Simulation summary

Within r2SCAN, tetragonal NpO$_{6}$Sc$_{2}$ (space group P4$_{2}$/mnm, #136) is found to have a Np–O nearest-neighbor distance of 2.06 angstrom and a Sc–O nearest-neighbor distance of 2.10 angstrom.
Within r2SCAN, trigonal AlLa$_{2}$Ni$_{6}$ (space group P$\bar{3}$m1, #164) is found to have a formation energy from the elements of -0.3 eV/atom.
Within r2SCAN+rVV10, trigonal Cl$_{6}$KTcTl (space group P$\bar{3}$1c, #163) is found to have a net magnetic moment μ of 0.0 Bohr magnetons per atom.
monoclinic Br$_{9}$K$_{2}$Nb$_{3}$ (space group C2/m, #12) was studied in r2SCAN+rVV10 shifted to the HSE06 gap, where its static refractive index n(0) equals 2.49, its optical dielectric constant equals 6.18, its index of refraction n for 589 nm light equals 2.18, its double refraction at long wavelengths equals 0.020, its birefringence (λ = 589 nm) equals 0.118 and its direct absorption onset at α = 1 μm⁻¹ equals 1.48 eV.
Within r2SCAN, monoclinic IrLi$_{4}$O$_{6}$Rh (space group C2, #5) is found to have a mean Li Bader volume of 2.9 Å³, a mean Rh Bader volume of 11.1 Å³, a mean Ir Bader volume of 11.3 Å³ and a mean O Bader volume of 12.3 Å³.
Within r2SCAN+rVV10, triclinic C$_{9}$H$_{10}$O$_{4}$ (space group P$\bar{1}$, #2) is found to have a C24 of -2.1 GPa, a C25 of 0.5 GPa, a C26 of 3.1 GPa, a C34 of -0.7 GPa, a C35 of 2.4 GPa and a C36 of -2.3 GPa.
La2Ru2Si2C (space group C2/m) was studied in r2SCAN, where its ⟨q$_{Bader}$⟩(La) equals 1.54 e, its ⟨q$_{Bader}$⟩(Ru) equals -0.74 e, its ⟨q$_{Bader}$⟩(Si) equals -0.24 e and its ⟨q$_{Bader}$⟩(C) equals -1.13 e.
monoclinic AlLa$_{2}$Ni$_{2}$Zn$_{3}$ (space group Cm, #8) was studied in r2SCAN (remark: metallic, and in good metals electrons carry most of the heat), where its bulk modulus divided by modulus of rigidity equals 2.35, its v$_{l}$ equals 4.20 km/s, its transverse wave speed c$_{T}$ equals 2.19 km/s, its average sound velocity equals 2.45 km/s, its Debye temp. equals 275 K and its minimum phonon thermal conductivity equals 0.68 W m⁻¹ K⁻¹.
Within r2SCAN+rVV10, orthorhombic Au$_{2}$GeSe$_{4}$Sr (space group I222, #23) is found to have a C11 of 80.6 GPa, a C12 of 18.3 GPa, a C13 of 32.8 GPa, a C22 of 48.2 GPa, a C23 of 24.4 GPa and a C33 of 33.8 GPa.
Within r2SCAN, Ba3Zn2Si2 (space group C2/m) is found to have a CIE 1976 lightness of 72, a CIELAB a* of -2, a CIELAB yellow-blue coordinate b* of 4 and a chroma C* of 4.
tetragonal C$_{12}$H$_{10}$CdN$_{2}$O$_{4}$ (space group I4$_{1}$22, #98) was studied in r2SCAN+rVV10, where its cell volume per atom equals 10 Å3/atom.
tetragonal Eu$_{2}$Li (space group I4/mmm, #139) was studied in r2SCAN, where its ⟨q$_{Bader}$⟩(Eu) equals -0.24 e.
hexagonal GaHfPd (space group P$\bar{6}$2m, #189) was studied in r2SCAN, where its absorptive part of the interband relative permittivity at 3 eV equals 16 and its absorptive part of the interband relative permittivity at 5 eV equals 11.
Within r2SCAN+rVV10, orthorhombic AgTe$_{2}$Y (space group Amm2, #38) is found to have a silver 4d occupation number per atom of 9.8, an occupied Ag 4d band center relative to the Fermi level of -4.54 eV, an yttrium 4d occupation number per atom of 2.0, a tellurium 5s occupation number per atom of 1.8, an occupied Te 5s band center relative to the Fermi level of -11.29 eV and a tellurium 5p occupation number per atom of 4.6.
Within r2SCAN, tetragonal Ca$_{2}$Ge$_{4}$NiPd$_{3}$ (space group P$\bar{4}$m2, #115) is found to have an ε$_{1}$ at 633 nm of -10 and an imaginary permittivity ε″ at 633 nm of 10.
Within r2SCAN, hexagonal AsC$_{2}$GeHf$_{4}$ (space group P$\bar{6}$m2, #187) is found to have a Fermi-level DOS projected onto Hf 5d orbitals (per eV per Hf atom) of 0.47, a Fermi-level DOS projected onto Ge 4s orbitals (per eV per Ge atom) of 0.006, a Fermi-level DOS projected onto Ge 4p orbitals (per eV per Ge atom) of 0.12, a Fermi-level DOS projected onto C 2p orbitals (per eV per C atom) of 0.040, a Fermi-level DOS projected onto As 4s orbitals (per eV per As atom) of 0.005 and a Fermi-level DOS projected onto As 4p orbitals (per eV per As atom) of 0.22.
monoclinic Au$_{2}$CeRb$_{2}$Se$_{4}$ (space group C2/m, #12) was studied in r2SCAN+rVV10, where its cell volume per atom equals 28 Å3/atom.
γ-CsI$_{3}$Pb (space group Pnma, #62) was studied in r2SCAN+rVV10, where its m*$_{DOS}$ (electrons) equals 0.44 m₀, its electron effective density of states (Nc) at room temperature equals 7.4e+18 per cm³, its energy separation to the next conduction band equals 0.00 eV, its hole effective mass m$_{p}$* equals 0.31 m₀, its valence band DOS mass equals 0.30 m₀ and its valence-band effective DOS at room temperature equals 4.1e+18 per cm³.
orthorhombic BiGaIn$_{4}$ (space group Immm, #71) was studied in r2SCAN, where its plasma energy equals 5.46 eV, its root mean square (RMS) electron velocity on the Fermi surface equals 8.88 ×10⁵ m/s, its figure of merit ρ$_{0λ}$ equals 15.7 ×10⁻¹⁶ Ω m², its minimum plasma energy ħω_p equals 4.98 eV, its plasma frequency along the direction where it is highest equals 6.17 eV and its ρ × λ (best axis) equals 13.0 ×10⁻¹⁶ Ω m².
monoclinic Rb$_{3}$Te$_{6}$U$_{2}$Y (space group C2/m, #12) was studied in HSE06, where its conduction-band effective mass equals 0.44 m₀.
Within r2SCAN, orthorhombic Ba$_{3}$Sn$_{4}$Sr$_{4}$ (space group Immm, #71) is found to have a C11 of 54.7 GPa, a C12 of 19.9 GPa, a C13 of 11.2 GPa, a C22 of 35.0 GPa, a C23 of 15.3 GPa and a C33 of 55.2 GPa.
Within r2SCAN, rhombohedral BeCe$_{2}$Ir$_{3}$ (space group R$\bar{3}$m, #166) is found to have an Ir–Be nearest-neighbor distance of 2.49 angstrom and a Ce–Ir nearest-neighbor distance of 2.86 angstrom.
Within r2SCAN+U, K2Co3V2O8(OH)2 (space group C2/m) is found to have a ∂E$_{g}$/∂p of -22.9 meV/GPa, a calculated derivative of the band gap with respect to ln V of 1.52 eV, a calculated a$_{V}$ (lowest direct gap) of 1.48 eV, a volume dependence of the magnetic moment, ∂ln m/∂ln V of 0.06 and a hydrostatic bulk modulus of 66.6 GPa.
Within r2SCAN+rVV10, rhombohedral Cl$_{12}$La$_{7}$Mn (space group R$\bar{3}$, #148) is found to have a largest spin magnetic moment in an atom-centered sphere of 0.55 Bohr magnetons.